Calculated properties

formula	symmetry	theory	remark	photon energy at which the direct absorption coefficient reaches 1 μm⁻¹ [eV]	calculated absorption onset relative to the band gap [eV]	photon energy at which the direct absorption coefficient reaches 10 μm⁻¹ [eV]	α at 589 nm (direct transitions only) [per μm]	ideal PCE at 0.5 μm absorber thickness (direct transitions only) [%]
KLi2AgI4	I-42m	r²SCAN shifted to the HSE06 gap + spin-orbit coupling	-	4.07	0.02	4.92	0.00	0.0
ordered Cs0.5K0.5BF4	R-3m	r²SCAN shifted to the HSE06 gap	-	11.04	0.66	11.50	0.00	0.0
potassium hexafluorovanadate(V) (KVF6)	R-3	r²SCAN shifted to the HSE06 gap	-	5.11	0.10	5.33	0.00	0.0
K3TiCl6	P2_1/c	r²SCAN+U+rVV10 shifted to the HSE06 gap	-	4.66	1.85	4.81	0.00	0.9
NaRaScSi2O7	P2_1/m	r²SCAN shifted to the HSE06 gap	-	6.69	0.48	6.93	0.00	0.0
beta-KrF2	P42/mnm	r²SCAN+rVV10 shifted to the HSE06 gap	-	5.25	0.48	6.08	0.00	0.0
CsK2At3	P-3m1	r²SCAN+rVV10 shifted to the HSE06 gap	-	3.98	0.03	4.86	0.00	0.0
C14H15N3O3	P-1	r²SCAN+rVV10 shifted to the HSE06 gap	-	3.28	0.17	3.37	0.00	2.4
Ba2InF8	P-1	r²SCAN shifted to the HSE06 gap	-	3.65	0.03	3.96	0.00	0.7
lepidocrocite (ferric oxyhydroxide)	Cmc2_1	r²SCAN+U+rVV10 shifted to the HSE06 gap	-	3.49	0.23	3.82	0.00	1.4
Sr2La2CoW2O12	R-3m	r²SCAN+U shifted to the HSE06 gap	-	3.44	0.51	3.65	0.00	1.4
CoTcF6	R-3	r²SCAN+U shifted to the HSE06 gap	-	4.86	1.09	5.26	0.00	0.0
KSrVF6	P-31c	r²SCAN+U shifted to the HSE06 gap	-	7.31	3.54	7.64	0.00	0.0
Ag2NiAlF7	Imma	r²SCAN+U shifted to the HSE06 gap	-	5.00	1.06	7.19	0.00	0.0
cotunnite-type barium bromide chloride	-	r²SCAN+rVV10 shifted to the HSE06 gap	-	6.43	0.47	6.61	0.00	0.0
Ba2Zn7F18	P-1	r²SCAN shifted to the HSE06 gap	-	7.62	0.88	8.43	0.00	0.0
Nd2MoO4(SeO3)2	P-1	r²SCAN shifted to the HSE06 gap	4f levels left out	4.88	0.36	5.37	0.00	0.0
α-silver neptunyl(V) selenite	-	r²SCAN shifted to the HSE06 gap	-	3.97	0.03	5.58	0.00	0.0
K3USi2O8	P-3m1	r²SCAN+U shifted to the HSE06 gap	-	4.13	0.13	4.22	0.00	0.0
RbTlBeBr4	P21/m	r²SCAN+rVV10 shifted to the HSE06 gap	-	5.26	0.16	5.38	0.00	0.0
Na2AgGdBr6	C2	r²SCAN+rVV10 shifted to the HSE06 gap	-	4.54	0.19	6.54	0.00	0.0
Rb2EuBr4	Pbam	r²SCAN+rVV10 shifted to the HSE06 gap	-	3.58	0.46	4.78	0.00	1.6
TlAcS2	R-3m	r²SCAN+rVV10 shifted to the HSE06 gap	-	3.31	0.46	3.92	0.00	3.4
CdInIO6	P-31c	r²SCAN shifted to the HSE06 gap	-	3.42	0.57	4.58	0.00	1.6
Cs3Tm3NpS8	R-3m	r²SCAN+rVV10 shifted to the HSE06 gap	4f levels left out	3.02	0.09	3.87	0.00	2.7
C24H28B2CaN16O2	P-1	r²SCAN+rVV10 shifted to the HSE06 gap	-	5.57	0.10	5.68	0.00	0.0
LiCaMoF6	P4_2nm	r²SCAN+U shifted to the HSE06 gap	-	7.48	3.04	8.47	0.00	0.0
dolomite-type SrSn(BO3)2	-	r²SCAN shifted to the HSE06 gap	-	6.30	0.54	6.85	0.00	0.0
ferric arsenate (FeAsO4)	I-4	r²SCAN+U shifted to the HSE06 gap	-	4.62	0.12	4.76	0.00	0.0
SrRhF5	P2_1/c	r²SCAN shifted to the HSE06 gap	-	3.87	0.06	4.08	0.00	0.1
C13H16N2O2S	P-1	r²SCAN+rVV10 shifted to the HSE06 gap	-	3.46	0.22	3.60	0.00	1.4
KAuO	I4/mmm	r²SCAN shifted to the HSE06 gap + spin-orbit coupling	-	3.08	0.38	3.78	0.00	3.4